Calculated properties

bcc W (110) covered by NdCd (110) by r2SCAN+rVV10 → work of separation 3.04 J/m², shortest interatomic distance across the interface 2.83 Å, contact potential difference Φ(NdCd) − Φ(W) -1.46 eV